Computed values

## C₂H₂/Co(0001) adsorption system
detailed balance with unit sticking on RPBE//rev-vdW-DF2 results
remark: the same calculation in rev-vdW-DF2 missed its lab check on binding energies
base-10 logarithm of the desorption rate constant in s⁻¹ at 200 °C: -4.8
base-10 logarithm of the desorption rate constant in s⁻¹ at 300 °C: -1.1
base-10 logarithm of the desorption rate constant in s⁻¹ at 400 °C: 1.6

## F at the Σ3 (111)[1-10] symmetric tilt grain boundary in fcc Rh, most stable site, one solute atom per 0.75 nm²
r2SCAN meta-GGA results
r_min(F–Rh) measured from the solute: 2.31 Å
Bader partial charge of the F impurity atom: -0.69 e
Voronoi volume of the F solute: 13.7 Å³